DFT results

compound & symmetry & case & method & remark & result \\
\hline
L21 VNi$_{2}$Ga & - & W$_{V}$ center, site fraction 1/8 & HSE06 & - & electronic DOS in a window of about ±0.4 eV centered on the Fermi energy 0.438 states/eV per atom \\
Hf$_{6}$PdIn$_{2}$ & P-62m & Hf$_{i}$ (q = 0) center, 27-atom host supercell & PBEsol & - & electronic DOS in a window of about ±0.4 eV centered on the Fermi energy 0.873 states/eV per atom \\
URuGa$_{5}$ & P4/mmm & - & LDA & not the ground state & electronic DOS in a window of about ±0.4 eV centered on the Fermi energy 0.993 states/eV per atom; spin polarization P close to the Fermi level 21.08 %; largest atomic spin magnetic moment 1.124 Bohr magnetons \\
MoSi2-type Ti2Pd & I4/mmm & - & GAM & - & electronic DOS in a window of about ±0.4 eV centered on the Fermi energy 0.816 states/eV per atom \\
SrLaIr & P3m1 & Gd substituting for La, 1 in 9 & PBEsol & - & electronic DOS in a window of about ±0.4 eV centered on the Fermi energy 0.517 states/eV per atom; spin polarization P close to the Fermi level -1.06 %; net μ$_{spin}$ per cell 7.148 Bohr magnetons; largest atomic spin magnetic moment 6.922 Bohr magnetons \\
VIrRh$_{4}$ & Cmmm & - & optPBE-vdW & - & electronic DOS in a window of about ±0.4 eV centered on the Fermi energy 0.921 states/eV per atom \\
melilite-type Eu$_{2}$MgSi$_{2}$O$_{7}$ & - & Y$_{Eu}$ center, site fraction 1/8 & PBEsol & doubtful & electronic DOS in a window of about ±0.4 eV centered on the Fermi energy 0.427 states/eV per atom \\
Y25Sb5Se18Cl2 & C2 & close pair & LDA & - & electronic DOS in a window of about ±0.4 eV centered on the Fermi energy 0.506 states/eV per atom \\
Zr$_{3}$N & R-3c & - & r2SCAN+rVV10 & - & electronic DOS in a window of about ±0.4 eV centered on the Fermi energy 0.725 states/eV per atom \\
Sc$_{8}$Cd$_{3}$Ag & C2/m & - & LDA & - & electronic DOS in a window of about ±0.4 eV centered on the Fermi energy 1.435 states/eV per atom \\
Ta$_{3}$Pd$_{2}$ & I4/mmm & Au$_{Pd}$ center, 25% Au-doped & r2SCAN-L & - & electronic DOS in a window of about ±0.4 eV centered on the Fermi energy 0.712 states/eV per atom \\
Heusler UNi$_{2}$In & - & La$_{U}$ center, site fraction 1/8 & PBEsol & - & electronic DOS in a window of about ±0.4 eV centered on the Fermi energy 1.586 states/eV per atom; spin polarization P close to the Fermi level 5.10 %; net μ$_{spin}$ per cell 0.947 Bohr magnetons; largest atomic spin magnetic moment 0.738 Bohr magnetons \\
Hf$_{2}$Pt$_{9}$Ga & P4/mmm & V$_{Pt}$ (q = 0) center (site 3 of 4), 24-atom host supercell & r2SCAN+SOC & - & electronic DOS in a window of about ±0.4 eV centered on the Fermi energy 0.399 states/eV per atom \\
Ag2Cu & P-3m1 & neutral Cu vacancy (12-fold site), 36-atom cell & HSE12s & - & electronic DOS in a window of about ±0.4 eV centered on the Fermi energy 0.230 states/eV per atom \\
Sc$_{5}$TeSe$_{5}$ & P-1 & - & r2SCAN+SOC & - & electronic DOS in a window of about ±0.4 eV centered on the Fermi energy 0.475 states/eV per atom \\
HfNbPtS$_{6}$ & P3m1 & - & r2SCAN+D3(BJ)-ATM+SOC & - & electronic DOS in a window of about ±0.4 eV centered on the Fermi energy 0.234 states/eV per atom \\
Ti$_{3}$Ru$_{2}$Cu & P4/mmm & Ti$_{Cu}$ (q = 0) center, 24-atom host supercell & r²SCAN & - & electronic DOS in a window of about ±0.4 eV centered on the Fermi energy 0.777 states/eV per atom \\
AgCuAl$_{4}$ & P3m1 & Ag$_{Al}$ (q = 0) center (site 4 of 4), 24-atom host supercell & LDA & - & electronic DOS in a window of about ±0.4 eV centered on the Fermi energy 0.331 states/eV per atom \\
Hf2V3Pt & R-3m & neutral Pt-on-V antisite, 24-atom cell & HSE06 & - & electronic DOS in a window of about ±0.4 eV centered on the Fermi energy 0.607 states/eV per atom \\
SrCaPd$_{6}$Ga & Cm & - & LDA & - & electronic DOS in a window of about ±0.4 eV centered on the Fermi energy 0.406 states/eV per atom \\
ordered Hf$_{0.5}$Ti$_{0.5}$NiGe$_{2}$ & P4mm & Zr$_{Hf}$ center, site fraction 1/4 & HSE06 & - & electronic DOS in a window of about ±0.4 eV centered on the Fermi energy 0.447 states/eV per atom \\
Ti$_{8}$C$_{4}$N$_{3}$O & R-3m & V$_{Ti}$ (q = 0) center (next to 3 C, 2 N and 1 O), 32-atom host supercell & HSE06 & - & electronic DOS in a window of about ±0.4 eV centered on the Fermi energy 0.218 states/eV per atom \\
NbW$_{5}$Mo$_{2}$ & I4/mmm & Mo$_{Nb}$ (q = 0) center, 32-atom host supercell & HISS & - & electronic DOS in a window of about ±0.4 eV centered on the Fermi energy 0.298 states/eV per atom \\
rhombohedral perovskite LaCuO$_{3}$ & - & - & r2SCAN+SOC & - & electronic DOS in a window of about ±0.4 eV centered on the Fermi energy 0.243 states/eV per atom \\